Simulation summary

We ran DD-r²SCAN + one-dimensional multiphonon theory with HSE06 coupling on a calcium–manganese defect pair (Ca(Ga)–Mn(Ga)) in hexagonal gallium nitride (net spin 3 μB at charge 0 and 4 μB at charge -1) (remark: such values missed their lab check badly, and real capture can be far faster) and found that its direct multiphonon-emission cross section for conduction-band electron capture at room temperature, q = 0 is 7.7e-22 cm².
We ran DD-r²SCAN + one-dimensional multiphonon theory with HSE06 coupling on a missing oxygen atom in rutile (titanium dioxide) (net spin 0 μB at charge +2 and 1 μB at charge +1) (remark: depends on the cell's size; from an extrapolated curve; other routes probably dominate; such values missed their lab check badly, and real capture can be far faster) and found that its direct multiphonon-emission cross section for conduction-band electron capture at room temperature, q = +2 is 6.5e-16 cm².
We ran HISS + one-dimensional multiphonon theory with HSE06 coupling on a vacancy–hydrogen defect pair (v(N)–Hᵢ) in beta-silicon nitride (on the N site with 3 Si neighbours at a mean 1.74 Å, net spin 0 μB at charge -2 and 1 μB at charge -3) (remark: the repulsion is overstated; such values missed their lab check badly, and real capture can be far faster) and found that its direct multiphonon-emission cross section for conduction-band electron capture at room temperature, q = -2 is 9.8e-23 cm².
We ran HISS + one-dimensional multiphonon theory with HSE06 coupling on a rhodium substitutional on silicon in 3C-silicon carbide in F-43m, cubic (net spin 1 μB at charge 0 and 2 μB at charge -1) (remark: such values missed their lab check badly, and real capture can be far faster) and found that its direct multiphonon-emission cross section for conduction-band electron capture at room temperature, q = 0 is 2.3e-14 cm².
We ran HISS + one-dimensional multiphonon theory with HSE06 coupling on a palladium substitutional on aluminum in wurtzite aluminum nitride (net spin 2 μB at charge +1 and 3 μB at charge 0) (remark: such values missed their lab check badly, and real capture can be far faster) and found that its direct nonradiative multiphonon hole capture cross section at room temperature, initial charge state 0 is 5.5e-16 cm².
When Al on Zr's site next to interstitial H in HfZrO4 in Pc (net spin 0 μB at charge 0 and 1 μB at charge -1) is calculated with HISS + one-dimensional multiphonon theory with HSE06 coupling (remark: one charge is never the lowest (negative U); such values missed their lab check badly, and real capture can be far faster), the direct multiphonon-emission cross section for conduction-band electron capture at room temperature, q = 0 is 1.3e-15 cm².
We ran DD-r²SCAN + one-dimensional multiphonon theory with HSE06 coupling on a nitrogen-on-boron antisite defect in hexagonal boron nitride (net spin 1 μB at charge +1 and 0 μB at charge 0) (remark: such values missed their lab check badly, and real capture can be far faster) and found that its direct nonradiative multiphonon hole capture cross section at room temperature, initial charge state 0 is 4.7e-21 cm².
When a zirconium–vacancy defect pair (Zr(Ga)–v(O)) in β-gallium oxide (on the Ga site with 6 O neighbours at a mean 2.00 Å and the O site with 3 Ga neighbours at a mean 1.87 Å, net spin 1 μB at charge +2 and 0 μB at charge +1, in a metastable form at charge +2) is calculated with HISS + one-dimensional multiphonon theory with HSE06 coupling (remark: one charge is never the lowest (negative U); the pair isn't bound at some charges; other routes probably dominate; such values missed their lab check badly, and real capture can be far faster), the direct multiphonon-emission cross section for conduction-band electron capture at room temperature, q = +2 is 4.8e-17 cm².
When an oxygen–oxygen defect pair (Oᵢ–Oᵢ) in IGZO (InGaZnO₄) in P2/m, monoclinic (with its cations ordered, net spin 1 μB at charge +1 and 0 μB at charge 0) is calculated with HSE06 + one-dimensional multiphonon theory (remark: one charge is never the lowest (negative U); the pair isn't bound at some charges; one vibration describes it poorly; from an extrapolated curve; such values missed their lab check badly, and real capture can be far faster), the direct nonradiative multiphonon hole capture cross section at room temperature, initial charge state 0 is 7.6e-16 cm², the direct nonradiative multiphonon hole capture cross section at T = 150 K, initial charge state 0 is 6.3e-16 cm², the direct nonradiative multiphonon hole capture cross section at T = 450 K, initial charge state 0 is 8.4e-16 cm², the Cp (300 K, direct multiphonon capture, defect charge q = 0 before capture) is 6.2e-09 cm³/s and the Ea of the hole-capture cross-section σp(T) around 300 K (initial charge state q = 0) is 0.01 eV.
When a strontium–vacancy defect pair (Sr(Hf)–v(O)) in monoclinic hafnium oxide in P2₁/c, monoclinic (on the O site with 3 Hf neighbours at a mean 2.08 Å, net spin 0 μB at charge 0 and 1 μB at charge -1) is calculated with DD-r²SCAN + one-dimensional multiphonon theory with HSE06 coupling (remark: from an extrapolated curve; such values missed their lab check badly, and real capture can be far faster), the direct multiphonon-emission cross section for conduction-band electron capture at room temperature, q = 0 is 6e-15 cm².
When a hafnium–hydrogen defect pair (Hf(Al)–Hᵢ) in sapphire (alumina) (net spin 0 μB at charge +2 and 1 μB at charge +1, in a metastable form at charge +1) is calculated with DD-r²SCAN + one-dimensional multiphonon theory with HSE06 coupling (remark: one charge is never the lowest (negative U); the pair isn't bound at some charges; from an extrapolated curve; such values missed their lab check badly, and real capture can be far faster), the direct multiphonon-emission cross section for conduction-band electron capture at room temperature, q = +2 is 2.8e-16 cm².
When C on Si's site next to Sb on Si's site in diamond cubic Si in Fd-3m (net spin 0 μB at charge +1 and 1 μB at charge 0) is calculated with DD-r²SCAN + one-dimensional multiphonon theory with HSE06 coupling (remark: the pair isn't bound at some charges; such values missed their lab check badly, and real capture can be far faster), the direct nonradiative multiphonon hole capture cross section at room temperature, initial charge state 0 is 2e-16 cm².
When a bismuth–sulfur defect pair (Bi(Ge)–S(Ge)) in α-germanium (net spin 0 μB at charge +1 and 1 μB at charge 0) is calculated with HISS + one-dimensional multiphonon theory with HSE06 coupling (remark: it has rearranged away from the named sites; one charge is never the lowest (negative U); from an extrapolated curve; such values missed their lab check badly, and real capture can be far faster), the direct nonradiative multiphonon hole capture cross section at room temperature, initial charge state 0 is 1.9e-16 cm².
When a vacancy–hydrogen defect pair (v(As)–Hᵢ) in zinc-blende gallium arsenide in F-43m, cubic (net spin 0 μB at charge 0 and 1 μB at charge -1, in a metastable form at charge 0 and -1) is calculated with HSE06 + one-dimensional multiphonon theory (remark: one charge is never the lowest (negative U); such values missed their lab check badly, and real capture can be far faster), the direct multiphonon-emission cross section for conduction-band electron capture at room temperature, q = 0 is 3.9e-16 cm², the direct multiphonon-emission cross section for conduction-band electron capture at 150 K, q = 0 is 8.3e-17 cm², the direct multiphonon-emission cross section for conduction-band electron capture at 450 K, q = 0 is 5.7e-16 cm², the direct multiphonon rate coefficient for electron capture at room temperature into the defect with initial charge q = 0 is 1.9e-08 cm³/s and the local Arrhenius activation energy of the electron-capture cross-section σn at about 300 K, trap charge 0 before capture is 0.03 eV.
When a carbon substitutional on oxygen in hexagonal lanthanum oxide (net spin 2 μB at charge 0 and 1 μB at charge -1) is calculated with HISS + one-dimensional multiphonon theory with HSE06 coupling (remark: the carrier changes its orbital on the way; such values missed their lab check badly, and real capture can be far faster), the direct multiphonon-emission cross section for conduction-band electron capture at room temperature, q = 0 is 1.5e-23 cm².
When a nitrogen–hydrogen defect pair (N(O)–Hᵢ) in bixbyite indium oxide (net spin 1 μB at charge +1 and 0 μB at charge 0, in a metastable form at charge 0) is calculated with HISS + one-dimensional multiphonon theory with HSE06 coupling (remark: one charge is never the lowest (negative U); other routes probably dominate; such values missed their lab check badly, and real capture can be far faster), the direct multiphonon-emission cross section for conduction-band electron capture at room temperature, q = +1 is 7.2e-17 cm².